Computed values

- Sc2MgPd9 [#123]: r²SCAN avg. Im ε_inter for λ from 800 to 2500 nm 20
- La3PdGa3Ge2 [P-62m]: r²SCAN avg. Im ε_inter for λ from 800 to 2500 nm 27
- La2Pt4AgSb3 [#115]: r²SCAN avg. Im ε_inter for λ from 800 to 2500 nm 28
- V4MnRu [#123]: r²SCAN avg. Im ε_inter for λ from 800 to 2500 nm 54
- BaMgAgSn2 [#119]: r²SCAN avg. Im ε_inter for λ from 800 to 2500 nm 14
- Ta2Co2Pd [P4/mbm]: r²SCAN avg. Im ε_inter for λ from 800 to 2500 nm 40
- Na2ZnSn3 [#8]: r²SCAN avg. Im ε_inter for λ from 800 to 2500 nm 22
- La2Rh4InSn3 [#115]: r²SCAN avg. Im ε_inter for λ from 800 to 2500 nm 34
- WNi4Pt4 [#139]: r²SCAN avg. Im ε_inter for λ from 800 to 2500 nm 60
- PdCu2Au [I4/mmm]: r²SCAN avg. Im ε_inter for λ from 800 to 2500 nm 16
- BaSrFe2O6 [#123]: r2SCAN+U avg. Im ε_inter for λ from 800 to 2500 nm 6.2
- Li2CdSb [#225]: r²SCAN avg. Im ε_inter for λ from 800 to 2500 nm 1.1
- ScPdAg2 [#59]: r²SCAN avg. Im ε_inter for λ from 800 to 2500 nm 26
- Sc4Mg3In [#139]: r²SCAN avg. Im ε_inter for λ from 800 to 2500 nm 26
- LuCuSb2 [#129]: r²SCAN avg. Im ε_inter for λ from 800 to 2500 nm 17
- YMg2Rh2 [#127]: r²SCAN avg. Im ε_inter for λ from 800 to 2500 nm 29